Calculated properties

Q: What does PBEsol give for a single Pd adatom on the Hf(0001) surface?
A: The shortest distance to an Hf atom at the most stable adsorption site is 2.61 Å, the adatom z coordinate at its ground-state site, with the clean surface's topmost atom at z = 0 is 1.86 Å, the adatom local spin magnetic moment, magnitude, by Hirshfeld analysis at the energetically most favourable site is 0.00 μB and the E_hcp − E_fcc is 0.255 eV.